{"compound": "F/AlN(0001) at θ = 0.75 F per surface Al", "system": "surface Al atom (bonded to 3 N, and to Cl of the adsorbate; 1.7 Å below the adsorbate-free surface's top heavy atom; one of 2 alike) beside intact adsorbed TiCl4, 1.00 nm⁻² coverage", "method": "PBEsol ΔSCF on r²SCAN+rVV10 geometries", "remark": "its lab check passed, but had no case like this; the slab has an unscreened polarization field; the slab's own field lowers the top's lines by roughly 0.55 eV against the substrate's; its calibration, in a metal, may not carry over; a bond of the surface opens", "EB(Al 2p3/2) (adsorbate-free surface E_vac = 0, calibrated to one experimental line) [eV]": 80.11}